Computed values

Compound	System	Method	Result
gaseous As(CF3)2⁺	singlet, rearranged, cation of: bis(trifluoromethyl)arsenic	ωB97X-D3(BJ)	As partial atomic charge (Hirshfeld) 0.55 e
gaseous As(NH2)⁺	doublet, cation of: amidoarsenic	ωB97X-D3(BJ)	As partial atomic charge (Hirshfeld) 0.73 e; Hirshfeld charge of the amido ligand 0.27 e; Hirshfeld ρs(As) 0.95; Hirshfeld spin population ρs(amido) 0.05
gaseous AsOBr2	name: dibromooxoarsenic	ωB97X-D3(BJ)	As partial atomic charge (Hirshfeld) 0.42 e; O partial atomic charge (Hirshfeld) -0.31 e; net charge on each Br atom from Hirshfeld population analysis -0.05 e; Hirshfeld ρs(As) 0.31; Hirshfeld ρs(O) 0.36; Hirshfeld Nα − Nβ for each Br atom 0.17
gaseous AsOF3⁻	doublet, anion of: trifluorooxoarsenic	ωB97X-D3(BJ)	As partial atomic charge (Hirshfeld) 0.39 e; O partial atomic charge (Hirshfeld) -0.50 e; lowest Hirshfeld partial charge on any F atom -0.32 e; most positive F net atomic charge by Hirshfeld partitioning -0.26 e; Hirshfeld ρs(As) 0.47; Hirshfeld ρs(O) 0.16
gaseous As(vinyl)3⁺	doublet, cation of: trivinylarsine	ωB97X-D3(BJ)	As partial atomic charge (Hirshfeld) 0.48 e; least positive Hirshfeld charge on one vinyl ligand 0.16 e; most positive Hirshfeld charge on one vinyl ligand 0.17 e; Hirshfeld ρs(As) 0.56; lowest Hirshfeld spin population on one vinyl ligand 0.10; highest Hirshfeld spin population on one vinyl ligand 0.17
gaseous AsF2	name: arsenic difluoride	ωB97X-D3(BJ)	As partial atomic charge (Hirshfeld) 0.40 e; net charge on each F atom from Hirshfeld population analysis -0.20 e; Hirshfeld ρs(As) 0.85; Hirshfeld Nα − Nβ for each F atom 0.07
gaseous AsHMe2⁺	doublet, cation of: dimethylarsine	ωB97X-D3(BJ)	As partial atomic charge (Hirshfeld) 0.56 e; Hirshfeld charge of the monatomic H ligand on the As center 0.08 e; Hirshfeld partial charge on each Me ligand 0.18 e; Hirshfeld ρs(As) 0.76; Hirshfeld spin population of the monatomic H ligand on the central As 0.04; sum of Hirshfeld atomic spin populations within each CH3 ligand 0.1
gaseous AsH2(SH)	name: (sulfanyl)arsine	ωB97X-D3(BJ)	As partial atomic charge (Hirshfeld) 0.12 e; stockholder (Hirshfeld) charge on each H atom attached solely to the central As -0.01 e; hydrosulphide ligand charge (Hirshfeld) -0.09 e
gaseous AsH2(OtBu)	name: (tert-butoxy)arsine	ωB97X-D3(BJ)	As partial atomic charge (Hirshfeld) 0.21 e; stockholder (Hirshfeld) charge on each H atom attached solely to the central As -0.03 e; net Hirshfeld charge on the OtBu ligand -0.15 e
gaseous AsHBr2⁺	doublet, cation of: dibromoarsine	ωB97X-D3(BJ)	As partial atomic charge (Hirshfeld) 0.50 e; H partial atomic charge (Hirshfeld) 0.10 e; net charge on each Br atom from Hirshfeld population analysis 0.20 e; Hirshfeld ρs(As) 0.52; Hirshfeld ρs(H) 0.08; Hirshfeld Nα − Nβ for each Br atom 0.20